First-principles data

| Crystal | Space group | System | Method | Magnetic moment [μB/atom] | measured |
|---|---|---|---|---|---|
| ReCo3 | #194 | fixed ReIr3 cell | MS1 | 1.4 | - |
| Li2CrBr4 | #12 | +1.6% biaxial strain parallel to (010), zero out-of-plane strain | DFT (r2SCAN) | 0.0 | - |
| Ba2FeNbO6 | Fm-3m | - | DFT (PBEsol) | 0.5 | - |
| Co4Mn3Fe | #229 | - | DFT (PBEsol) | 2.1 | - |
| Mn2Ge | P63/mmc | -3% uniaxial strain along [0001] | DFT (r2SCAN) | 1.8 | - |
| CsCl-type CoFe | - | +1.6% axial strain in the [001] direction | hybrid DFT (HSE06) | 2.5 | unstrained CoFe (Pm-3m): saturation moment per atom = 2.42 μB (ordered alloy) |
| MnAl2Ge | #63 | - | SCAN+rVV10 | 0.2 | - |
| Ce2Pt4ZnPb3 | P-4m2 | - | hybrid DFT (HSE06) | 0.2 | - |